First-principles data

## MgLa2ZrO6 (space group P21/c), (010) surface, 11.5 Å film
HISS+SOC results
calculated band gap E_g: 5.33 eV

## Sc2InN3 (space group No. 139)
DFT-LDA results
calculated band gap E_g: 0.42 eV

## KAuCl2 (space group No. 12), (010) surface plane, 14.8 Å film
DFT-LDA results
calculated band gap E_g: 3.34 eV

## TaWN2 (space group No. 36), (110) surface plane, 4.1 Å film
HSE06 hybrid DFT results
calculated band gap E_g: 0.00 eV